First-principles data

r²SCAN+rVV10 gives NH₄VO₂(SO₄)·3H₂O (P2₁, #4) an average volume per atom of 8.5 Å³ per atom.
r²SCAN+rVV10 gives Rb₃K₂TlBr₆ (C2/m, #12) an average volume per atom of 37.6 Å³ per atom.
r²SCAN gives Ta₃Al₂C (P4₁32, #213) an average volume per atom of 14.7 Å³ per atom.
r²SCAN+rVV10 predicts that C₁₂H₁₈N₄Se₂ (C2/c, #15) has an average volume per atom of 9.3 Å³ per atom.